DFT results

We ran r²SCAN on V substituting for Ti (next to 4 C and 2 N) in Ti2CN in P4/mmm (1 in 16) and found that its average DOS within approximately ±0.4 eV of the Fermi level is 0.317 states/eV per atom.
We ran PBEsol on Cl incorporated on the S sublattice (Cl_S) in ordered CdS0.5Se0.5 in R-3m, rhombohedral (with 25% chlorine) (remark: doubtful) and found that its average DOS within approximately ±0.4 eV of the Fermi level is 0.098 states/eV per atom.
When the neutral Ni vacancy (V_Ni) in ordered NiAs0.5Sb0.5 in P-6m2, hexagonal (32-atom supercell) is calculated with PBE, the average DOS within approximately ±0.4 eV of the Fermi level is 0.576 states/eV per atom.
When PbGaAu2Li4 in R3m, rhombohedral is calculated with RPBE+D3, the average DOS within approximately ±0.4 eV of the Fermi level is 0.287 states/eV per atom.
When TiHf3CN3 in R3m, rhombohedral is calculated with rev-vdW-DF2, the average DOS within approximately ±0.4 eV of the Fermi level is 0.307 states/eV per atom.
We ran LDA on a neutral Nb antisite on the W site (Nb_W) (site 2 of 2) in ordered NbWSe2.5Te1.5 in P3m1, trigonal (36-atom supercell) (remark: doubtful) and found that its average DOS within approximately ±0.4 eV of the Fermi level is 0.525 states/eV per atom.
When TaSi3C4 in P3m1, trigonal is calculated with PBE, the average DOS within approximately ±0.4 eV of the Fermi level is 0.278 states/eV per atom.
We ran r²SCAN on the neutral Si vacancy (V_Si) (site 2 of 3) in Si3C in Imm2, orthorhombic (40-atom supercell) and found that its average DOS within approximately ±0.4 eV of the Fermi level is 0.127 states/eV per atom.
When a neutral Y antisite on the Nb site (Y_Nb) in NbYB4 in Pmmm, orthorhombic (24-atom supercell) is calculated with PBE, the average DOS within approximately ±0.4 eV of the Fermi level is 0.162 states/eV per atom.
We ran PBE on As incorporated on the Se sublattice (As_Se) (site 3 of 4) in ordered Ta0.5Nb0.5WSe4 in Pmm2, orthorhombic (1 out of 16) and found that its average DOS within approximately ±0.4 eV of the Fermi level is 0.376 states/eV per atom.
When a neutral monovacancy (V_Mg) in fcc Mg (36-atom supercell) is calculated with vdW-DF2, the average DOS within approximately ±0.4 eV of the Fermi level is 0.464 states/eV per atom.
We ran PBE on Ir3Mn3La2Ge4 in P2/m, monoclinic and found that its average DOS within approximately ±0.4 eV of the Fermi level is 0.586 states/eV per atom, its spin polarization P close to the Fermi level is -36.30 % and its highest spin magnetic moment among all atomic sites is 3.018 μB.